Computed values

- free-standing (111) slab of cubic (Fm-3m) ZrO2 with 5 cation layers, 1 HF adsorbed on each surface per 45 Å² cell: one-shot HSE06 on r²SCAN+rVV10 orbitals and geometries (remark: not checked against measurements; the film left that phase as it relaxed, and what it became depends on the search; the bare film was held to its symmetry) adsorption energy per HF relative to the bare film (negative if favorable) -2.474 eV
- free-standing (101) slab of polar orthorhombic (Pca21) HfO2 with 8 cation layers, polar axis [001], coverage of 3 H2O per 36 Å² on each face, with 1 H⁺ per 36 Å² shifted from the positive face to the negative face: one-shot HSE06 on r²SCAN+rVV10 orbitals and geometries (remark: not checked against measurements; the bare film is only metastable) total adsorption energy E_ads of H2O per cell, referenced to the clean film (negative = exothermic) -9.073 eV